First-principles data

We ran PBE on the (100) surface of Pb₆S₃Se₂Te (space group C2/m) (19.2 Å thick) and found that its ionization energy is 4.25 eV.
When Na4SiGeS6 (space group Cm) is calculated with SevenNet-l3i5 (machine-learned potential), the energy of formation is -0.93 eV/atom.
When the (001) surface of MoSBr (space group F4̄3m) (5.0 Å thick) is calculated with PBE, the mean distance to the nearest neighbour is 2.462 Å, the distance between the film's outermost nuclei is 2.798 Å and the shortest distance between two atoms is 2.336 Å.
We ran PBEsol on a Zr_Lu center in LuH₃O₃ (space group P6₃) (1 out of 4) and found that its net spin moment of the cell is 0.958 μB and its largest spin moment on one atom is 0.044 μB.
When a H_N center (site 4 of 4) in Ti₃Mo₅N₈ (space group Pmm2) (x_H = 12.5%) is calculated with PBE, the density of states within about 0.4 eV of the Fermi level is 0.414 states/eV per atom.
When a Ga_Sn center in SnGe (space group R3̄m) (1 out of 14) is calculated with PBEsol, the substitution energy is 0.08 eV.
We ran LDA on InGa₂Al₂P₅ (space group Imm2) (remark: without LO-TO splitting) and found that its top optical phonon is 460 cm-1.
We ran HSE06@PBE on HfSnO4 (space group P21212) and found that its computed band gap is 4.83 eV.
When CdSnS₂ (space group R3m) is calculated with PBE+D3(BJ), the volume is 26.9 Å³/atom.
We ran r2SCAN on Na3PN2O6 (space group Imm2) (remark: doubtful: it includes the strain energy of another functional's geometry) and found that its energy of formation is -1.26 eV/atom.
We ran SevenNet-0 (machine-learned potential) on MgZnSi₂O₆ (space group R3) and found that its transverse speed of sound in a polycrystal is 4.478 km/s and its elastic Debye temperature is 709.9 K.
We ran MS2 on CrFeN₂ (space group P3m1) and found that its density of states within about 0.4 eV of the Fermi level is 0.523 states/eV per atom, its spin polarisation near the Fermi level is -1.14 % and its largest spin moment on one atom is 1.881 μB.
We ran PBE on a Nᵢ⁰ center in B1 ScN (periodic cell with 32 atoms) and found that its largest shift of a host atom is 0.603 Å.
We ran HSE06 on the (112̄0) surface of GaAlN₂ (space group R3m) (4.7 Å thick) and found that its ionization energy is 5.97 eV.
We ran PBEsol on Re₂WO₉ (space group P3̄m1) and found that its density of states within about 0.4 eV of the Fermi level is 0.180 states/eV per atom and its energy of mixing from ReO3 and WO3 in the Pm-3m structure is -4.539 meV/atom.
When a Ge_In center in a sheet of BiInS₃ (1 out of 7) is calculated with HSE06@PBE, the computed gap between filled and empty levels is 0.782 eV, the net spin moment of the cell is 1 μB and the largest spin moment on one atom is 0.149 μB.
When the (111) surface of PdAl₂ (space group Fm3̄m) (10.3 Å thick) is calculated with LDA (VWN), the computed band gap is 0.00 eV.
When Sc₂AsPO₈ (space group I4̄m2) is calculated with revTPSS, the computed widest gap near the Fermi level is 4.519 eV and the computed gap between filled and empty levels is 4.519 eV.
We ran LDA on a nanosheet of HfSnS₄ (space group P2/m) (thickness 1 layer) and found that its computed smallest direct gap is 0.830 eV.
We ran HSE06 on a neutral H interstitial in MgZnSe2 (space group P3m1) (36-atom cell) and found that its computed gap between filled and empty levels is 1.570 eV, its net spin moment of the cell is 1 μB and its largest spin moment on one atom is 0.280 μB.
We ran HSE06@PBE on AlGaMgO4 (space group R3m) and found that its computed widest gap near the Fermi level is 4.634 eV and its computed gap between filled and empty levels is 4.634 eV.
When a neutral Ti-on-Ir antisite in Ti2IrPdSi4 (space group Pm) (32-atom cell) is calculated with PBE, the density of states within about 0.4 eV of the Fermi level is 0.488 states/eV per atom.
When a slab model of the (101) surface of SrNi₂As₂ (thickness t ≈ 8 Å (ordered-cell indices)) is calculated with PW91, the work function is 4.41 eV.
When MgCdCr4Se8 (space group F-43m) is calculated with PBE, the hole mass (harmonic mean over directions) is 1.623 m_e and the largest spin moment on one atom is 3.175 μB.